First-principles data

hcp iron (space group P6_3/mmc, No. 194) (strained +1.2% in shear between [11-20] and [1-100]) was studied in r2SCAN meta-GGA, where its mean NN distance equals 2.379 Å, its shortest Fe nearest-neighbour distance equals 2.379 Å and its maximum first-shell bond length around iron equals 2.446 Å.
Within r2SCAN meta-GGA, rhombohedral Mg3Al2S6 (space group R3, No. 146) is found to have a formation energy of -1.46 eV per atom.
cubic UCo4Ga (space group F-43m, No. 216) was studied in PET-OMat-S (machine-learned potential), where its speed of sound (longitudinal, polycrystalline) equals 4.620 km s⁻¹, its S-wave velocity of the polycrystalline material equals 2.069 km s⁻¹ and its θD from the mean sound velocity equals 293.7 K.
RhCo3Ag3Pt (space group P-4m2) was studied in r2SCAN meta-GGA, where its formation energy equals 0.24 eV per atom.
Within sX-LDA, VPt3Se6Te2 (space group P3m1) (+2% uniaxial strain along [11-20]) is found to have a highest spin magnetic moment among all atomic sites of 2.182 Bohr magnetons.
hexagonal Cs2WO3 (space group P-62c, No. 190) was studied in r2SCAN meta-GGA, where its Voigt–Reuss–Hill shear modulus equals 5.91 GPa, its VRH Young's modulus equals 16.26 GPa, its Poisson's ratio (Hill) equals 0.375, its speed of sound (longitudinal, polycrystalline) equals 2.487 km s⁻¹ and its S-wave velocity of the polycrystalline material equals 1.112 km s⁻¹.
Within PET-OMAD-S (machine-learned potential), B2Al5P7 (space group R3m) is found to have a formation energy of -0.31 eV per atom.
triclinic Si4CSn2Ge (space group P1, No. 1) (Cm atomic arrangement with 100% mixed pairs) was studied in HISS, where its calculated electronic band gap equals 0.00 eV.
Within r2SCAN meta-GGA, tetragonal Na2InGaSe4 (space group I-4, No. 82) (remark: without LO-TO splitting) is found to have a highest optical phonon frequency at Γ of 254 cm^-1.
orthorhombic WCrNi (space group Imma, No. 74) (ε_biax = +2% in the (010) plane) was studied in r2SCAN meta-GGA (remark: doubtful), where its strain-induced change in total energy equals 12.05 meV atom⁻¹.
Within HSE06 hybrid DFT, tetragonal WPdNi2Ge2 (space group P4mm, No. 99) (strained +2.25% in shear between [110] and [001]) is found to have a calculated electronic band gap of 0.00 eV.
orthorhombic ZnSnSeTe (space group Amm2, No. 38) was studied in HISS, where its calculated electronic band gap equals 0.00 eV.